Formula; Symmetry; Case; Theory; Remark; Net p spin on the atom (in its PAW sphere) [electrons]
HfO₄Zr; Pc, no. 7; Y_{Zr}-V_{O}, polar orthorhombic phase, Hf and Zr in alternate (001) planes, charge 0, spin 1/2, on the O site with 1 Hf and 2 Zr at a mean 2.11 Å, about C1 symmetry, nucleus: O with 2 Hf at 2.04 to 2.13 Å and 1 Zr at 2.17 Å, 2.13 Å from the atom with the most spin; DFT-HSE06; -; 0.007
GaN; -; Mn_{Ga}-Beᵢ, charge +2, spin 2, about Cs symmetry, nucleus: N with 1 Mn at 1.93 Å and 3 Ga at 1.97 to 1.98 Å, 1.93 Å from the atom with the most spin; DFT-HSE06; -; -0.086
m-HfO₂; -; Mg_{Hf}-Y_{Hf}, charge 0, spin 1/2, about C1 symmetry, nucleus: O with 3 Hf at 2.05 to 2.14 Å, 3.28 Å from the atom with the most spin; DFT-HSE06; -; 0.065
cubic O₃Y₂; Ia3̄, no. 206; Ge_{Y}-V_{Y}, charge -1, spin 1/2, on the Y site with 6 O at a mean 2.28 Å and the Y site with 6 O at a mean 2.28 Å, about C1 symmetry, nucleus: O with 2 Y at 2.21 to 2.22 Å, with the most spin; DFT-HSE06; this charge is never the stable one; 0.702
monoclinic ZrO2; P21/c; Hf on Zr's site next to interstitial O, charge +1, spin 1/2, about C1 symmetry, nucleus: O with 1 O at 1.37 Å, 2 Zr at 2.19 to 2.30 Å and 1 Hf at 2.36 Å, 1.37 Å from the atom with the most spin; DFT-HSE06; this charge is never the stable one; 0.135
θ-Al₂O₃; -; Hf_{Al}-V_{Al}, charge 0, spin 1, on the Al site with 4 O at a mean 1.77 Å and the Al site with 4 O at a mean 1.77 Å, about Cs symmetry, nucleus: O with 3 Al at 1.77 to 1.89 Å, 2.49 Å from the atom with the most spin, mean of 2 alike; DFT-HSE06; the ground state is unsure; 0.085
monoclinic Ga₂O₃; -; Be_{Ga}-V_{O}, charge 0, spin 1/2, on the Ga site with 4 O at a mean 1.84 Å and the O site with 3 Ga at a mean 1.91 Å, about Cs symmetry, nucleus: O with 4 Ga at 1.88 to 2.07 Å, 2.06 Å from the atom with the most spin; DFT-HSE06; this charge is never the stable one; 0.043
AlN; -; Zr_{Al}-Nᵢ, charge -1, spin 1/2, about C1 symmetry, nucleus: N with 4 Al at 1.82 to 1.96 Å, 4.5 Å from the atom with the most spin; DFT-HSE06; this charge is never the stable one; 0.039
N₂OSi₂; Cmc2₁, no. 36; F_{O}-P_{Si}, charge -1, spin 1/2, about C1 symmetry, nucleus: O with 2 Si at 1.59 to 1.62 Å, 2.84 Å from the atom with the most spin; DFT-HSE06; this charge is never the stable one; 0.027
α-quartz SiO2; P3221; Mg on Si's site next to interstitial Li, charge +1, spin 1, about C2 symmetry, nucleus: O with 1 Si at 1.68 Å and 1 Mg at 1.96 Å, with the most spin, mean of 2 alike; DFT-HSE06; the ground state is unsure; 0.683
rutile GeO₂; -; Al_{Ge}-Al_{Ge}, charge 0, spin 1, about Cs symmetry, nucleus: O with 1 Al at 1.98 Å and 2 Ge at 1.98 to 2.04 Å, 2.86 Å from the atom with the most spin; DFT-HSE06; -; 0.668
hexagonal BN; -; Al_{B}-B_{N}, at the measured lattice, charge -1, spin 1/2, about Cs symmetry, nucleus: N with 3 B at 1.46 to 1.59 Å and 1 Al at 2.05 Å, 2.86 Å from the atom with the most spin; DFT-HSE06; -; 0.003